DFT results

compound, system, theory, remark, isotropic ¹H hyperfine coupling [MHz], principal ¹H hyperfine value (smallest in size) [MHz], principal ¹H hyperfine value (middle in size) [MHz], principal ¹H hyperfine value (largest in size) [MHz]
amorphous InGaZnO₄ quenched at 3 K/ps, "H atom (neighbours Zn at 1.83 Å (which has 4 O); nearest O at 2.16 and 2.39 Å) with the most spin in its sphere at interstitial H (charge 0; as H on metal; nearest metals Zn at 1.8 Å, Ga at 2.2 Å, Zn at 2.4 Å, Zn at 2.6 Å and Ga at 2.7 Å)", LAK on r2SCAN geometries, a learned potential made the glass; this form is never the stable one in HSE06, 986, 982, 986, 990